{"formula": "(0001)-oriented wurtzite Al₀.₆₇Sc₀.₃₃N between short-circuited titanium-terminated TiN(111) electrodes", "case": "8 cation planes thick, ordered alloy with zigzag chains of the rarer cation, rock-salt TiN strained to fit the film, abrupt single-domain model, with W in place of the metal of the electrode's first plane at its top interface", "xc": "LDA on r2SCAN+rVV10 geometries", "remark": "not checked against measurements; the electrode is strained by up to 5.6%; an electrode reconstructed", "ΦBn(P↑) − ΦBn(P↓), averaged over both interfaces [eV]": -0.13, "energy difference between the two polarisation directions (upward minus downward) [J/m2]": -1.01}